Calculated properties

Q: What does HSE06 hybrid DFT give for Cs4PtO4 (C2/m) (remark: doubtful: it includes the strain energy of another functional's geometry)?
A: The ΔE_f is -1.0 eV atom⁻¹.

Task: estimate the PET-MAD-S 1.6 (machine-learned potential) result for ordered HgS₀.₅Te₀.₅ (I4̄2d, No. 122).
Answer: ΔE_f -0.2 eV atom⁻¹

Task: estimate the PBEsol+D3 result for Cd2ZnHg5S6Se2 (P1) (remark: doubtful: it includes the strain energy of another functional's geometry).
Answer: ΔE_f -0.4 eV atom⁻¹

Q: What does HSE06 hybrid DFT give for TiNb₂C (P6₃/mmc, No. 194) (remark: doubtful: it includes the strain energy of another functional's geometry)?
A: The ΔE_f is -0.4 eV atom⁻¹.

Task: estimate the SCAN result for ordered ZnS₀.₅Te₀.₅ (R3m, No. 160) (remark: doubtful: it includes the strain energy of another functional's geometry).
Answer: ΔE_f -0.6 eV atom⁻¹

Task: estimate the DFT (PBEsol) result for Ni₅Ru₃Si₁₂ (C222, No. 21).
Answer: ΔE_f -0.4 eV atom⁻¹

Q: What does MACE-MPA-0+D3(BJ) (machine-learned potential) give for YAl₃O₆ (C2/c, No. 15)?
A: The ΔE_f is -3.4 eV atom⁻¹.

Task: estimate the MACE-MPA-0+D3(BJ) (machine-learned potential) result for BiSb₃Se₄Cl₄ (Cm, No. 8).
Answer: ΔE_f -0.7 eV atom⁻¹

Task: estimate the DFT-LDA result for Sn₂SiN₄ (Imma, No. 74) (remark: doubtful: it includes the strain energy of another functional's geometry).
Answer: ΔE_f -0.5 eV atom⁻¹

Q: What does PET-OMat-S (machine-learned potential) give for ordered Mg₀.₅Zn₀.₅S (P3m1, No. 156)?
A: The ΔE_f is -1.1 eV atom⁻¹.

Q: What does DFT (PBEsol) give for Nb₂Au₁₂ZnNi (I4/mmm, No. 139)?
A: The ΔE_f is 0.1 eV atom⁻¹.

Task: estimate the PET-OMat-S (machine-learned potential) result for ordered MgS₀.₈Se₀.₂ (I4/mmm, No. 139).
Answer: ΔE_f -1.4 eV atom⁻¹